## Br7 Ce2 Cs1 [Pnma, orthorhombic]
r2SCAN+U results
E_above_hull: 0.0 meV per atom
crystal density: 4.31 g/cc

## Tl2Se [P-3m1]
r2SCAN+rVV10 results
absorptive part of the interband relative permittivity at 3 eV: 31
absorptive part of the interband relative permittivity at 5 eV: 4.4

## Bi4 Pt4 Ti3 [I-42m, tetragonal]
HSE06 results
theoretical band gap Eg: 0.73 eV

## Th2GeSe [R-3m]
r2SCAN+rVV10 results
average interband ε₂ between 800 and 2500 nm: 8.2